{"formula": "TaCo4Ga3", "sg": "I4/mmm", "case": "(001) surface", "xc": "r²SCAN", "surface energy [J/m²]": 2.33}
{"formula": "Rb₂AgTaS₄ (rubidium silver tantalum sulfide)", "sg": "Fddd", "xc": "r2SCAN+rVV10", "density [g/cm³]": 4.21, "energy above competing phases [meV/atom]": -10, "cohesive energy [eV/atom]": 4.39}
{"formula": "Ca₄Cu₃Mn₂O₄S₄", "sg": "Ibam", "xc": "r²SCAN", "net moment [μB per atom]": 0.00}
{"formula": "Mg2SiO4", "sg": "Pnma", "case": "temperature: 300, grain: 20", "measured": "thermal conductivity = 3.3 W/(m K) (forsterite, ceramic)", "xc": "Boltzmann equation in PET-OMat, on a structure that the potential relaxed and DFT didn't", "mean lattice thermal conductivity at 300 K by the Boltzmann equation in a learned potential [W/(m K)]": 8.37, "lattice thermal conductivity in its best direction at 300 K by the Boltzmann equation in a learned potential [W/(m K)]": 10.78, "lattice thermal conductivity in its worst direction at 300 K by the Boltzmann equation in a learned potential [W/(m K)]": 5.07, "ratio of the best direction's lattice thermal conductivity to the worst's at 300 K by the Boltzmann equation in a learned potential": 2.12, "mean lattice thermal conductivity with one isotope of each element at 300 K by the Boltzmann equation in a learned potential [W/(m K)]": 8.48, "mean width of the phonons, as a share of their frequency, at 300 K by the Boltzmann equation in a learned potential [%]": 1.50}
{"formula": "Cd3CoFe8O16", "sg": "P-4m2", "xc": "r2SCAN+U", "largest atomic moment [μB]": 4.01, "magnetisation [T]": 0.00, "lead of parallel spins over the best other order [meV per magnetic atom]": -35}
{"formula": "KRuF6", "sg": "R-3m", "xc": "r²SCAN", "net moment [μB per atom]": 0.00}
{"formula": "intermetallic Hf₄PdAg", "sg": "P4/mmm", "xc": "isotropic Eliashberg theory in r2SCAN", "superconducting temperature by isotropic Eliashberg theory in r2SCAN [K]": 1.1}
{"formula": "Cs2Pd3Se4", "sg": "Fmmm", "xc": "HSE06", "computed least direct gap [eV]": 2.20, "density [g/cm³]": 5.49, "energy above competing phases [meV/atom]": -114}
{"formula": "intermetallic FeSn₄", "sg": "P4/mmm", "xc": "r²SCAN", "bulk modulus [GPa]": 60}
{"formula": "In₄BiP₃ (indium bismuth phosphide)", "sg": "Amm2", "xc": "r2SCAN+rVV10", "volume [Å³ per atom]": 28.3}
{"formula": "CuHgMn₂O₆ (copper mercury manganese oxide)", "sg": "P1", "case": "temperature: 300", "xc": "r2SCAN+U", "share of the heat-carrying phonons' scattering that is by four-phonon collisions at 300 K by the Boltzmann equation in r2SCAN+U [%]": 15.1, "free path beyond which half of the heat is carried at 300 K by the Boltzmann equation in r2SCAN+U [nm]": 22.0}
{"formula": "Dy₂GeBr₂", "sg": "P-3m1", "xc": "r2SCAN+rVV10", "density [g/cm³]": 6.48, "energy above competing phases [meV/atom]": -73}
{"formula": "intermetallic ZrCuSn", "sg": "Pnma", "xc": "r²SCAN", "density [g/cm³]": 8.12, "energy above competing phases [meV/atom]": -28, "cohesive energy [eV/atom]": 4.71, "states at Fermi level [per eV per atom]": 0.38}
{"formula": "Dy₂Co₅B₄ (dysprosium cobalt boride)", "sg": "Fmmm", "xc": "r2SCAN+DMFT at 600 K with a fixed double counting, paramagnetic, with an assumed rate for phonons", "remark": "with mostly assumed scattering", "resistivity at 600 K by DMFT [μΩ cm]": 98}
{"formula": "ordered Hg₀.₅Zn₀.₅SiAs₂", "sg": "I-4", "xc": "r2SCAN+rVV10", "density [g/cm³]": 5.75, "energy above competing phases [meV/atom]": 28, "cohesive energy [eV/atom]": 3.18}
{"formula": "Rb2MoO4", "sg": "C2/m", "xc": "r²SCAN", "shear modulus [GPa]": 10, "Young's modulus [GPa]": 27}
{"formula": "Pb₂ZrS₄ (lead zirconium sulfide)", "sg": "Pbam", "xc": "r2SCAN+rVV10", "net moment [μB per atom]": 0.00}
{"formula": "EuB₂S₄", "sg": "P2₁/c", "xc": "r²SCAN", "bulk modulus [GPa]": 52}
{"formula": "PdTe5", "sg": "P-3m1", "case": "(01-12) surface", "xc": "r²SCAN", "work function [eV]": 4.97}
{"formula": "ZnAlAsTe", "sg": "R3m", "xc": "HSE06+D3", "energy of formation [eV per atom]": -0.49}
{"formula": "Cd₂BeTe₃ (cadmium beryllium telluride)", "sg": "Cmc2₁", "xc": "r²SCAN", "computed band gap [eV]": 1.91}
{"formula": "Hf₂TiO₆ (hafnium titanium oxide)", "sg": "P4₂/mnm", "xc": "r2SCAN+rVV10", "largest acousto-optic figure of merit for longitudinal sound [10⁻¹⁵ s³/kg]": 1.06, "largest Brillouin figure n⁷p²/ρv [10⁻⁹ m² s/kg]": 88.4, "change of the mean refractive index with pressure [10⁻³ per GPa]": -0.27, "largest stress-optic coefficient [per TPa]": 12.68}
{"formula": "intermetallic Pb₃Sn", "sg": "P-4m2", "xc": "r2SCAN+rVV10", "width of the hyperbolic range of photon energy [eV]": 0.00, "chroma C*": 11, "lightness L*": 70, "redness a*": 0.00, "yellowness b*": -11, "least plasma energy over polarisations [eV]": 2.97}
{"formula": "TlBS₂", "sg": "R-3m", "xc": "r2SCAN+rVV10", "density [g/cm³]": 5.66, "energy above competing phases [meV/atom]": -30, "cohesive energy [eV/atom]": 4.26}